Formula; Space group; Case; Method; Remark; Result
triclinic S₃Sb₁₆Se₂₁; P1̄, No. 2; n-type conduction; r²SCAN + SOC; The undoped crystal's own electrons and holes change the coefficient by 10 μV/K or more up to 10¹⁸ per cm³ at 900 K, and the second set's often at heavier doping and lower temperature too. Those values hang on the gap, and on giving electrons and holes the same relaxation time. r2SCAN usually makes a gap too narrow; "thermopower at 600 K for a doping level of 1e+18 cm⁻³ -587 uV/K; thermopower at 600 K for a doping level of 1e+19 cm⁻³ -389 uV/K; thermopower at 600 K for a doping level of 1e+20 cm⁻³ -197 uV/K; thermopower at 600 K for a doping level of 1e+21 cm⁻³ -35 uV/K"
La3ScO6; Cmc21; -; DFT-r2SCAN; -; "√⟨u²⟩ per Cartesian component for La at 0 K 0.033 Å; √⟨u²⟩ per Cartesian component for Sc at 0 K 0.042 Å; √⟨u²⟩ per Cartesian component for O at 0 K 0.061 Å"
rhombohedral AsBa₆P₃; R3, No. 146; n-type conduction; HSE06 + SOC; -; "thermopower at 600 K for a doping level of 1e+18 cm⁻³ -424 uV/K; thermopower at 600 K for a doping level of 1e+19 cm⁻³ -232 uV/K; thermopower at 600 K for a doping level of 1e+20 cm⁻³ -83 uV/K"
BaAl2Si3O4N4; Cmc21; -; DFT-r2SCAN; -; "powder SHG coefficient 0.74 pm/V; maximum second-order NLO coefficient d for co-polarized fundamental and SH waves 1.15 pm/V; Miller's rule coefficient Δ 0.068 pm/V"